PBEsol on rescaled r2SCAN geometries gives the substitutional-interstitial Mn-C pair (Mn on the Ir site) in cubic Ir (Fm3̄m, No. 225) (supercell of 108 sites, pair distance 4.32 Å, 1 shared host neighbour, C with 6 neighbouring Ir) (remark: not checked against measurements; the functionals find different magnetic states) a binding energy Eb (positive values indicate an attractive interaction) of 0.059 eV.
r2SCAN on r2SCAN+rVV10 geometries gives a C atom (bonded to 3 H and Pt, and to Hf of the surface) of intact adsorbed Pt(MeCp)Me3 on clean (1̄11) face of HfO₂ in the monoclinic phase (θ = 0.76 nm⁻²) an initial-state Bader charge of C (no core hole) of -0.15 e, an atoms-in-molecules (AIM) charge on C with the core vacancy present and its charge counted of -1.08 e and a gain in QTAIM electron population of the adsorbate due to the core hole (exaggerates the charge transfer) of 0.11.
GGA-PBEsol predicts that the band of the bend of CH bonded to two C and Co (mixed with the C-C stretch of CH bonded to two C and Co; the highest in wavenumber of 6 such; 2 modes per cell) at the reacting site after the step CoCp(CO)2 → Co(C5H5)(CO)* + CO* on bare Mo(110) surface (computational cell 1.1 nm² in area) (remark: such values missed their lab check in r2SCAN+rVV10; the product may have lower forms) has an ω_harm (intensity-weighted mean) of 1388 1/cm.
HSE06 hybrid DFT predicts that indium interstitial close to the amorphous Al₂O₃/amorphous InGaZn₄O₇ interface (0.7 Å into the amorphous InGaZn4O7 from interface 2, bonded to 5 O at charge +3, bonded to 5 O at charge +1, Fermi level at the VBM of amorphous InGaZn4O7, against tetragonal In) (remark: one site in one model; includes a wider rearrangement of the stack; the defect moves or rebonds away from this site; not converged with the cell's size; a hybrid's energy for a metal is a doubtful reference; not checked against measurements) has an E^f (q = +3) of -6.79 eV.
rev-vdW-DF2 gives Rh(acac)(cod) adsorbed on Rh(211) precovered with 1.1 acac per nm² (1.78 nm² cell, acac: acetylacetonate, cod: 1,5-cyclooctadiene) (remark: this method missed its lab check on clean surfaces) a binding energy to the surface (negative if bound) of -3.48 eV and a change in adsorption energy relative to the clean surface (positive = weaker binding) of 0.03 eV.
optB88-vdW//rev-vdW-DF2 gives splitting of Hf(NH)Br* into HfBr* + NH* on the mixed hafnium/nitrogen-terminated HfN(100) surface (remark: this method puts whole depositions too far uphill) a ΔrE for separately adsorbed species of 2.31 eV.
optB88-vdW//rev-vdW-DF2 predicts that adsorbed CHCHCCHC → adsorbed CHCHCCC + adsorbed H on η2-CuAl(001) with Al/Cu termination, lattice axes labelled so that b < c < a (remark: the same calculation in rev-vdW-DF2 missed its lab check) has an intrinsic activation energy of the surface step, from the adsorbed reactant of 1.47 eV.
r2SCAN meta-GGA predicts that an In atom (bonded to 5 O; 3.85 Å from the defect) at an O vacancy with one H 3.3 Å away (charge -1; as H on metal; the missing O was bonded to 3 In and 1 Zn; the metals nearest to the vacant site are In at 1.8 Å, In at 1.9 Å, In at 2.0 Å, In at 3.4 Å and In at 3.5 Å) in a-InZnO (In:Zn = 2:1) (remark: such values missed their lab check, which had only other elements; a learned potential made the glass; metals trap two of the electrons, and in HSE06 such forms are almost never as stable as charge +1) has a ¹¹⁵In C_Q of 182 MHz and an asymmetry parameter of the nuclear quadrupole interaction of 0.41.
r2SCAN + T-matrix gives a vacancy on C's site in C (Fd-3m) (charge +2) (remark: not checked against measurements; a lower structure may have been missed; this charge state may not be the stable one) a minimum resonant phonon-scattering frequency, sharp or broad, from the phase shifts δ(ω) of 19 THz.
r2SCAN+rVV10//rev-vdW-DF2 predicts that TiCpCl3 adsorbed on Al-terminated γ-TiAl(110) precovered with 17.5 Al per nm² (slab area 1.37 × 10⁻¹⁴ cm² per cell) (remark: the same calculation in rev-vdW-DF2 missed its lab check on clean surfaces; the energy of spin polarization is rev-vdW-DF2's; an adsorbed state may be short-lived; the slab's lower magnetic state isn't used) has a binding energy to the surface (negative if bound) of -1.28 eV.
harmonic transition-state theory on r2SCAN+rVV10//rev-vdW-DF2 predicts that the reaction C2H5* → C2H4* + H* on Al-terminated Al3Ta(110) precovered with 4.3 C2H5 per nm² (slab area 1.4 × 10⁻¹⁴ cm² per cell) (remark: the same calculation in rev-vdW-DF2 missed its lab check on clean surfaces' barriers) has a base-10 logarithm of the forward reaction rate constant in s⁻¹ at 200 °C of 1.9, a base-10 logarithm of the forward reaction rate constant in s⁻¹ at 300 °C of 3.8, a base-10 logarithm of the forward reaction rate constant in s⁻¹ at 400 °C of 5.1 and a log10 of the backward rate constant in site⁻¹ s⁻¹ at 300 °C and unit coverages of 3.6.
r2SCAN+rVV10 gives SiH3(NMe2) adsorbed on bare WC(0001), ending in W (coverage 1.14 per nm², intact) a total Bader charge summed over the adsorbate atoms, net of nuclear charge of -0.68 e and an adsorbate-induced work function change of -0.97 eV.
r2SCAN meta-GGA gives C_i at the C core of the Frank partial (vacancy type) in hexagonal SiC (P6₃mc, No. 186) (4H polytype, b = 1/4[0001], ξ along ⟨11-20⟩, faulted (0001) plane, lowest-energy core among those searched, 12.3 Å line length per defect) a distance of the lowest-energy site from the dislocation core centre, charge state 0 of 1.9 Å and an excess Voronoi cell volume in the defect-free core at its preferred segregation site (charge state 0) of 1.1 %.
RPBE at r2SCAN's lattice gives the complex formed by substitutional calcium on the aluminum site and substitutional silicon on the aluminum site in 2H-AlN (C1 geometry, q = +1) a mean Si–N distance (defect Si to 2 N neighbours) of 1.749 Å.
PBEsol at r2SCAN's lattice gives the complex formed by substitutional carbon on the oxygen site and substitutional nitrogen on the oxygen site in monoclinic ZrO₂ (P2₁/c, No. 14) (defect charge +2, O site with CN = 3, C1 point symmetry) a C–N bond length at the defect of 1.237 Å.
r2SCAN on HSE06 geometries gives substitutional chromium on the titanium site in rutile (TiO₂) (charge -1, spin 3/2, about D2h symmetry, nucleus: Ti with 6 O at 1.93 to 2.02 Å, 3.54 Å from the atom with the most spin, mean of 4 alike) a Voronoi atomic spin population ρ of 0.015 electrons.
DD-PBE0 on HSE06 geometries gives substitutional lithium on the magnesium site in cubic MgO (Fm3̄m, No. 225) (charge +1, spin 1, about Cs symmetry, nucleus: O with 5 Mg at 2.07 to 2.15 Å and 1 Li at 2.15 Å, 2.94 Å from the atom with the most spin) (remark: HSE06, which gave the structure, may spread the hole too far) an a_iso(¹⁷O) of -10.1 MHz, a ¹⁷O anisotropic hfi parameter (A∥ − a)/2 of -13.4 MHz, a nuclear quadrupole coupling constant of ¹⁷O of -3.32 MHz and a Voronoi atomic spin population ρ of 0.179 electrons.
r2SCAN meta-GGA predicts that an O atom (bonded to 3 In and 1 Zn; 3.14 Å from the defect) at an O vacancy with one H 4.1 Å away (charge +1; as H on metal; the missing O was bonded to 4 In; the metals nearest to the vacant site are In at 2.2 Å, In at 2.3 Å, In at 2.5 Å, In at 2.7 Å and Zn at 2.9 Å) in a-InZnO (In:Zn = 5:1) (remark: not checked against measurements; a learned potential made the glass; without the cell's charged background, about 0.2 eV higher per unit of positive charge; with the core hole its sign may differ) has an initial-state O 1s binding energy relative to the average for oxygen in the defect-free film of 0.03 eV and a change in the atom's initial-state O 1s binding energy on introducing the defect of 0.06 eV.
r2SCAN+rVV10 gives the Al(100) surface carrying 18.9 adsorbed sulfur atoms per nm², with no termination before adsorption (periodic surface cell, 1.27 nm² in area) (remark: a rebuilt layer, which a real surface needn't reach; this method missed its lab check on level shifts) a Φ of 4.71 eV and a modification-induced work function change, ΔΦ of 0.29 eV.
GGA-PBEsol gives Sb_2 cluster on Ru(0001) fully covered with H occupying the fcc hollow sites (no chemical reaction with the support) (remark: the same calculation in r2SCAN+rVV10 missed its lab check) an energy of the heaped or upright form relative to the flat-lying form of 2.65 eV.
r2SCAN+rVV10 gives initially bare monoclinic WO3(001), after adsorbing 0.9 HF per nm² (1.08 nm² cell) a vacuum level shift relative to the unmodified surface, referenced to the electrostatic potential deep in the slab of 0.00 eV.
r2SCAN meta-GGA gives substitutional cadmium on the aluminum site in YAG (Y₃Al₅O₁₂) (Ia3̄d, No. 230) (substitutional site 16a, coordination number 6 with O ligands, mean bond length at the site 1.92 Å) a cadmium Bader net charge at a total defect charge of -1 of 1.31 e.
rev-vdW-DF2 predicts that an ordered monolayer of the amine C4H11N (R-NH2 → RNH2*, R = butyl) on bare NiAl(110) (3.46 molecules per nm², 2 per cell) (remark: this kind of calculation missed its lab check; such changes were mostly too negative) has a work function difference (coated minus uncoated) of -2.47 eV.
ωB97M-V/SMD//B3LYP-D4 gives Si–Ge bond cleavage in SiF₃-Ge(GeH₃)₃ (a cluster model of SiGe) by OH⁻ in aqueous solution (associative attack at 1 molar etchant, with 3 more water molecules included explicitly) (remark: this method missed its lab check; in ωB97M-V/SMD it lies below a neighboring minimum, so is no barrier from that side) a G(TS5) − G(separated reactants) for H transfer at 25 °C of -51.1 kJ/mol.
PBEsol on r2SCAN+rVV10 geometries predicts that a metal-ferroelectric-metal stack of (001)-oriented P4mm PbZr₀.₅Ti₀.₅O₃ and V(001) electrodes at zero bias (17 cation planes thick, ending in (Zr,Ti)O2, ordered alloy, bcc V strained to fit the film, abrupt single-domain model) (remark: not checked against measurements; the electrode is strained by up to 5.3%; carriers spilled into the film in r2SCAN+rVV10, so barriers and fields reflect a pinned band edge, not the interface) has an out-of-plane E-field in the film (negative if depolarizing) of -0.7 MV/cm.
RPBE + defect scattering theory gives off-center Cl on the Y site in orthorhombic YSi (Cmcm, No. 63) (remark: not checked against measurements) an average residual resistivity per at.% over crystal directions, dilute limit of 86.3 μΩ cm per at.%.
ωB97X-D3(BJ) predicts that the gas-phase protolysis Ti(CH3)2Cp2 + N2H4 → Ti(NH2NH)(CH3)2Cp + CpH has a ΔS‡ (298 K, 1 bar, singlet path, vs. separated reactants) of -146.7 J/(mol K) and a change in zero-point energy on going from the free reactants to the singlet transition state of -17.7 kJ/mol.
r2SCAN+rVV10//rev-vdW-DF2 gives adsorbed TiCl₄ on Si/Ti-terminated Ti₅Si₃(0001) (remark: the same calculation in rev-vdW-DF2 missed its lab check on binding energies; run without spin, with rev-vdW-DF2's change with spin added; the program warned about an electronic state) an adsorption free energy in the harmonic approximation at 200 °C and 10 Pa of -1.61 eV, an adsorption free energy in the harmonic approximation at 300 °C and 10 Pa of -1.35 eV and an adsorption free energy in the harmonic approximation at 400 °C and 10 Pa of -1.09 eV.
r2SCAN+rVV10 predicts that the band of the bend of OH bonded to Ga (the higher in wavenumber of 2 such; one mode per cell) at the reacting site after the step O-H* + SiMe3(NMe2) → O-SiMe3* + HNMe2 on GaAs(110) fully covered with Ga–OH and As–H groups (one adsorbate per top-layer Ga or As) (computational cell 1.4 nm² in area) (remark: not checked against measurements; the product may have lower forms) has an infrared intensity I⊥ (per cell, field perpendicular to the surface plane) of 9.4 km/mol.
r2SCAN meta-GGA gives Hf substituting for Si near the interface of orthorhombic-phase Hf₀.₅Zr₀.₅O₂(100) on amorphous SiO₂ (1.2 Å into the amorphous SiO2 from interface 2, at a site bonded to 4 O, Fermi level at the VBM of orthorhombic Hf0.5Zr0.5O2, against hcp Hf and Si) (remark: one site in one model; its rebonding leaves an atom further out short of a bond; not checked against measurements) an E^f (q = +2) of -2.60 eV and an E^f (q = +1) of -2.15 eV.
transition-state theory with Eckart tunneling on ωB97M-V//ωB97X-D3(BJ) gives the gas-phase addition Mo((CH3)3CN)2Cl2 + Si2H6 → Mo(SiH3NC(CH3)3)((CH3)3CN)(SiH3)Cl2 (remark: not checked against measurements; may be far slower at low pressure) a log10 k at 100 °C (high-pressure limit, k in cm³ molecule⁻¹ s⁻¹) of -31.0, a log10 k at 200 °C (high-pressure limit, k in cm³ molecule⁻¹ s⁻¹) of -27.8, a log10 k at 300 °C (high-pressure limit, k in cm³ molecule⁻¹ s⁻¹) of -25.6 and a log10 k at 400 °C (high-pressure limit, k in cm³ molecule⁻¹ s⁻¹) of -24.1.
optB88-vdW on rev-vdW-DF2 geometries gives an ordered monolayer of the thiol C10H5F17S (R-SH → RS* + ½ H2, R = 1H,1H,2H,2H-perfluorodecyl) on bare Nb(110) (3.26 molecules per nm², 1 per cell) (remark: not checked against measurements) a grafting energy per molecule from the vapour onto the ungrafted surface (favourable when negative) of -3.79 eV.